Computed values

formula, symmetry, theory, remark, energy of formation [eV/atom]
CaHfPb2O6, P4mm, WC, doubtful: it includes the strain energy of another functional's geometry, -2.12
rhombohedral Ti2CoPtSi2, "R3m, rhombohedral", HSE06, -, -0.46
rhombohedral ordered HgSe0.125Te0.875, "R3m, rhombohedral", PBEsol, -, -0.15
orthorhombic MgHg2Zn2Te5, "Imm2, orthorhombic", SevenNet-0+D3(BJ) (machine-learned potential), -, -0.35